Calculations on GaZnAg<sub>6</sub>Ba<sub>2</sub> (space group #166) with r2SCAN meta-GGA yield an ε<sub>2</sub>^inter(3 eV) of 5.9 and an ε<sub>2</sub>^inter(5 eV) of 4.1.
With r2SCAN meta-GGA, we obtain for Ga<sub>3</sub>Ni (space group #63) an ε<sub>2</sub>^inter(0.5 eV) of 44, an ε<sub>2</sub>^inter(0.75 eV) of 49, an ε<sub>2</sub>^inter(1 eV) of 48, an ε<sub>2</sub>^inter(1.25 eV) of 50, an ε<sub>2</sub>^inter(1.5 eV) of 42 and an ε<sub>2</sub>^inter(2 eV) of 35.